Formula & Space group & Theory & Result \\
\hline
NbAuZnAl & Pmmm & DFT-r2SCAN & elastic constant (C44) 82.6 GPa; elastic constant (C55) 87.5 GPa; elastic constant (C66) 84.9 GPa \\
Ta₅Nb₅Si₆ & Cm & DFT-r2SCAN & bulk modulus 212 GPa \\
NASICON-type Ti₄Sn(PO₄)₆ & - & DFT-r2SCAN & hole mass (in the ab plane) 8.9 m_e; hole mass (along c) 5.4 m_e \\
Tl3La2DySe6 & C2/m & r2SCAN+rVV10 & energy of formation -1.6 eV per atom \\
Ca₂Mg₃Au₂Al & Cm & DFT-r2SCAN & plasma frequency 4.34 eV; rms Fermi velocity 5.78 ×10⁵ m/s; resistivity times mean free path 16.3 ×10⁻¹⁶ Ω m²; lowest plasma frequency 3.48 eV; highest plasma frequency 5.17 eV; resistivity times mean free path along best axis 11.6 ×10⁻¹⁶ Ω m² \\
Ba₂MnPt₃Sb₄ & P-4m2 & r2SCAN+rVV10 & states at Fermi level with spin-orbit coupling 0.37 per eV per atom \\
KMgScTe₃ & P2₁/m & r2SCAN+rVV10 & energy of formation -1.3 eV per atom \\
FeBe₁₂ & I4/mmm & DFT-r2SCAN & resistivity times mean free path along worst axis 34.3 ×10⁻¹⁶ Ω m² \\
rubidium tetrafluoroferrate(III) & Pbcm & DFT-HSE06 & theoretical least direct gap 4.88 eV \\
Rh₄Pd₅Ge₄ & I4/m & DFT-r2SCAN & states at the Fermi level 0.59 per eV per atom \\
Cd₂Si₂AsP₃ & C2 & DFT-r2SCAN & elastic constant (C11) 130 GPa; elastic constant (C12) 61.7 GPa; elastic constant (C13) 42.1 GPa; elastic constant (C22) 120 GPa; elastic constant (C23) 57.9 GPa; elastic constant (C33) 138 GPa \\
ScCoIr₂B₂ & Cmmm & DFT-r2SCAN & electrons per atom (filled shells, B 2p) 2.6; band centre from the Fermi level (filled shells, B 2p) -5.00 eV \\
LaFe₂Ge₂ & I4/mmm & DFT-r2SCAN & field gradient Vzz (La) -2.64 ×10²¹ V/m²; field gradient's asymmetry (La) 0.00; quadrupole coupling size (La) 13.1 MHz; highest NQR line (La) 2.81 MHz; field gradient Vzz (Fe) -1.22 ×10²¹ V/m²; field gradient's asymmetry (Fe) 0.00 \\
ZnV₂O(PO₄)₂ & Pnma & r2SCAN+U & effective density of valence states at 300 K 1e+20 per cm³; distance to the next valence band of its spin 0.00 eV; distance to the valence top of the other spin 2.06 eV \\
NbMnPt₆ & P4/mmm & DFT-r2SCAN & sizes of spin moments (with spin-orbit coupling, Mn) 4.23 μB; net spin moment (with spin-orbit coupling) 5.02 μB per formula unit \\
NaCuZr₂F₁₁ & P-1 & DFT-HSE06 & sizes of the largest moments within atomic spheres (Cu) 0.84 μB \\